First-principles data

Calculations on fcc Rh (+2% axial strain in the [110] direction) with r2SCAN yield a density of states N(E) averaged over approximately EF ± 0.2 eV of 1.293 states/eV per atom, a mean Fermi speed of 6.158 10⁵ m/s, an E_strained − E_unstrained of 7.150 meV/atom and a uniaxial normal stress (compression negative) of 7.888 GPa.
With DD-r2SCANH, we obtain for In2 O7 Si2 (space group P21/c) (using the Y2Si2O7 cell parameters) a calculated Eg^dir of 5.277 eV.
With HSE06, we obtain for Co1 Sn1 (space group C2/m) a density of states N(E) averaged over approximately EF ± 0.2 eV of 0.340 states/eV per atom.
With PBEsol, we obtain for Cu3AsSe4 (space group I-42m) (+1.5% biaxial strain in the (110) plane, other dimensions held) a calculated VBM–CBM gap of 0.00 eV. In the lab, unstrained Cu3AsSe4 (I-42m) shows a band gap of 0.88 eV (298 K).
Calculations on C1 Si1 Zr2 (space group P63/mmc) with r2SCAN-L yield a density of states N(E) averaged over approximately EF ± 0.2 eV of 0.386 states/eV per atom.
With r2SCAN, we obtain for F6 In1 Sb1 (space group R-3) ((0001) biaxial strain, ε = -1.5%) an E_strained − E_unstrained of 0.994 meV/atom and an average in-plane stress (σxx + σyy)/2 (tensile > 0) of -0.201 GPa.
With PBEsol+DMFT, we obtain for F6 Pb1 Rh1 (space group R-3) (using the SnRhF6 cell parameters) a largest screened d-shell local moment in the paramagnetic phase of 0.912 Bohr magnetons and a maximum equal-time d-shell moment of 1.342 Bohr magnetons.
With rMS-RPBEl, we obtain for TiW2 (space group P63/mmc) a density of states N(E) averaged over approximately EF ± 0.4 eV of 0.575 states/eV per atom.